Crystal & Symmetry & Functional & ΔE$_{mix}$ vs. I4/m Ga$_2$Se$_5$ and I4/m Al$_2$Se$_5$ [meV per atom] \\
\hline
AlGaSe5 & I-4 & SCAN+rVV10 & 1.548 \\